Relaxed structures from a DFT study of Sc on Zn's site at the intrinsic stacking fault on (111) in ZnS (F-43m)

They can include metastable forms and reference structures, such as a clean host or a free molecule. Learned potentials proposed many of the starting structures, and made any amorphous part.

A guest at one site (S96ScZn95, charge +1), relaxed in r2SCAN:
192
Lattice="11.4345 -6.6017 0 0 13.2034 0 0 0 24.9151" pbc="T T T"
Zn 5.719 -3.301 -0.002
Zn 9.512 -3.23 0.007
Zn 3.881 -0.02 0.007
Zn 5.715 3.301 -0.002
Zn 9.476 3.251 0.007
Zn 1.923 3.373 0.007
Zn 0 6.605 -0.002
Zn 7.553 6.582 0.007
Zn 1.959 9.853 0.007
S 5.715 -3.299 2.325
S 9.524 -3.296 2.329
S 3.817 0.003 2.329
S 7.623 0.001 2.325
S 1.91 3.305 2.329
S 5.719 3.303 2.325
S 9.528 3.296 2.329
S 0 6.6 2.325
S 3.811 6.603 2.325
S 7.618 6.605 2.329
S 1.907 9.898 2.329
S 0 0.001 2.43
Zn 7.614 -4.395 3.12
Zn 5.727 -1.103 3.12
Zn 9.527 -1.09 3.121
Zn 3.82 2.206 3.12
Zn 7.615 2.195 3.121
Zn 1.907 5.512 3.121
Zn 5.708 5.499 3.12
Zn 0 8.793 3.12
Zn 3.819 8.797 3.12
Zn 1.961 -1.131 3.157
Zn 0 2.266 3.157
Zn 9.473 5.47 3.157
S 7.622 -4.4 5.441
S 5.718 -1.1 5.443
S 9.529 -1.099 5.443
S 3.813 2.202 5.441
S 7.622 2.201 5.443
S 1.906 5.503 5.443
S 5.716 5.502 5.442
S 0 8.802 5.441
S 3.812 8.802 5.443
S 1.911 -1.103 5.462
S 0 2.208 5.462
S 9.523 5.499 5.462
Zn 9.522 -5.496 6.234
Zn 3.822 -2.206 6.238
Zn 7.624 -2.199 6.228
Zn 1.913 1.105 6.234
Zn 5.718 1.1 6.228
Zn 9.527 1.101 6.228
Zn 0 4.415 6.238
Zn 3.811 4.403 6.228
Zn 7.612 4.396 6.238
Zn 1.907 7.703 6.228
Zn 5.717 7.702 6.228
Zn 0 10.996 6.234
S 9.528 -5.5 8.556
S 3.813 -2.201 8.559
S 7.623 -2.2 8.553
S 1.906 1.101 8.556
S 5.717 1.101 8.553
S 9.529 1.101 8.553
S 0 4.404 8.559
S 3.811 4.402 8.553
S 7.621 4.401 8.559
S 1.906 7.703 8.553
S 5.717 7.703 8.553
S 0 11.003 8.556
Zn 5.72 -3.302 9.34
Zn 9.528 -3.299 9.34
Zn 0 0.001 9.339
Zn 3.813 0.001 9.34
Zn 7.623 0.001 9.337
Zn 1.907 3.303 9.34
Zn 5.715 3.3 9.34
Zn 9.528 3.3 9.34
Zn 0 6.606 9.34
Zn 3.811 6.603 9.337
Zn 7.622 6.603 9.34
Zn 1.906 9.902 9.34
S 5.718 -3.301 11.672
S 9.528 -3.3 11.672
S 0 0.001 11.672
S 3.812 0.001 11.672
S 7.623 0.001 11.67
S 1.906 3.302 11.672
S 5.716 3.301 11.672
S 9.529 3.301 11.672
S 0 6.603 11.672
S 3.811 6.602 11.67
S 7.623 6.603 11.672
S 1.905 9.903 11.672
Zn 9.529 -5.501 12.452
Zn 3.812 -2.2 12.45
Zn 7.623 -2.199 12.452
Zn 1.906 1.101 12.452
Zn 5.718 1.101 12.452
Zn 9.528 1.101 12.452
Zn 0 4.402 12.45
Zn 3.811 4.403 12.452
Zn 7.623 4.402 12.45
Zn 1.906 7.703 12.452
Zn 5.717 7.702 12.452
Zn 0 11.004 12.452
S 9.529 -5.501 14.79
S 3.811 -2.199 14.787
S 7.623 -2.199 14.79
S 1.906 1.101 14.789
S 5.718 1.101 14.789
S 9.528 1.1 14.789
S 0 4.401 14.788
S 3.812 4.402 14.789
S 7.624 4.402 14.788
S 1.906 7.702 14.789
S 5.717 7.703 14.79
S 0 11.004 14.789
Zn 5.716 -3.299 15.556
Zn 9.528 -3.3 15.557
Zn 0 0.001 15.558
Zn 3.812 0.001 15.557
Zn 7.623 0.001 15.56
Zn 1.906 3.302 15.557
Zn 5.719 3.302 15.556
Zn 9.528 3.301 15.557
Zn 0 6.601 15.556
Zn 3.811 6.602 15.56
Zn 7.622 6.602 15.557
Zn 1.906 9.903 15.556
S 5.712 -3.297 17.894
S 9.527 -3.3 17.897
S 0 0.001 17.899
S 3.812 0.002 17.896
S 7.623 0.001 17.899
S 1.907 3.302 17.897
S 5.722 3.304 17.895
S 9.529 3.3 17.896
S 0 6.597 17.894
S 3.811 6.602 17.899
S 7.622 6.603 17.897
S 1.905 9.902 17.896
Zn 7.617 -4.397 18.65
Zn 1.909 -1.101 18.652
Zn 5.718 -1.099 18.663
Zn 9.528 -1.1 18.663
Zn 0 2.204 18.652
Zn 3.818 2.205 18.65
Zn 7.624 2.201 18.663
Zn 1.907 5.502 18.663
Zn 5.717 5.503 18.663
Zn 9.526 5.501 18.652
Zn 0 8.796 18.65
Zn 3.811 8.802 18.663
S 7.607 -4.391 20.996
S 1.91 -1.102 21.004
S 5.716 -1.098 21.007
S 9.528 -1.102 21.007
S 0 2.206 21.005
S 3.827 2.21 20.996
S 7.625 2.202 21.007
S 1.906 5.5 21.007
S 5.719 5.504 21.007
S 9.525 5.5 21.004
S 0 8.785 20.995
S 3.809 8.804 21.007
Zn 9.51 -5.49 21.706
Zn 1.924 1.112 21.707
Zn 0 10.982 21.707
Zn 3.82 -2.204 21.776
Zn 7.622 -2.193 21.775
Zn 5.724 1.099 21.775
Zn 9.524 1.096 21.775
Zn 0 4.411 21.775
Zn 3.813 4.409 21.775
Zn 7.615 4.397 21.776
Zn 1.911 7.698 21.775
Zn 5.711 7.701 21.775
S 9.443 -5.452 24.088
S 3.813 -2.201 24.12
S 7.608 -2.19 24.117
S 5.733 1.109 24.117
S 9.527 1.084 24.117
S 1.991 1.15 24.088
S 0 4.404 24.12
S 3.826 4.412 24.117
S 7.621 4.401 24.12
S 1.907 7.685 24.117
S 5.701 7.71 24.117
S 0 10.905 24.088
Sc 0 0.001 24.906
Zn 7.623 0.001 24.913
Zn 3.811 6.603 24.913
